DFT results

| crystal | symmetry | system | theory | volume [Å³/atom] |
|---|---|---|---|---|
| CsIF6 | R-3m | - | SevenNet-0 (machine-learned potential) | 24.0 |
| ScPdCuSn | F-43m | - | DFT-PBEsol | 16.5 |
| ZrSn3S5Se3 | R3m | - | MACE-MPA-0 (machine-learned potential) | 25.5 |
| ZrAgGa2 | P4/mmm | (001)-plane biaxial strain: +1.5% | DFT-HSE06 | 17.9 |
| NbMoSi | Fmmm | - | PET-OMAD-S (machine-learned potential) | 15.0 |
| Zr3SeS | Cmcm | - | DFT-HSE06 | 20.7 |
| Mg4Pt3AuSb4 | P-43m | - | DFT-PBEsol | 21.0 |
| Zr2Co2FeNi | C2/m | - | DFT-r2SCAN | 14.2 |
| GaAl4P2As3 | I-4m2 | - | DFT (LDA) | 21.3 |
| Ga2NAs | P3m1 | (0001)-plane biaxial strain: -0.5% | DFT-HSE06 | 16.6 |
| W2MoS6 | Cm | - | rVV10 | 18.5 |
| V2Se | P4/nmm | - | r2SCAN+D3(BJ) | 15.4 |